Crystal, Theory, Remark, "log10(k_obs/s⁻¹) under pseudo-first-order conditions, 100 Pa co-reactant, 200 °C", "log10(k_obs/s⁻¹) under pseudo-first-order conditions, 100 Pa co-reactant, 300 °C", "log10(k_obs/s⁻¹) under pseudo-first-order conditions, 100 Pa co-reactant, 400 °C"
gas-phase reaction SiPh(OMe)3 + H2O → SiPh(OH)(OMe)2 + MeOH, transition-state theory on PBE0-D3(BJ), not checked against measurements; the barrier from the reactants' complex may be much higher, -8.9, -7.1, -5.8
the gas-phase reaction Y(MeCp)3 + NH3 → Y(MeCp)2(NH2) + MeCpH, transition-state theory on ωB97M(2)//PBE0-D3(BJ), not checked against measurements; the saddle lies below the separated products; the barrier from the reactants' complex may be much higher, -4.4, -3.1, -2.2